Computed values

Task: estimate the TPSS result for D019 Co3Mo [#194].
Answer: magnetic moment 0.3 μB/atom

Q: What does LDA give for Co3Cu5Ti8 [#99]?
A: The magnetic moment is 0.0 μB/atom.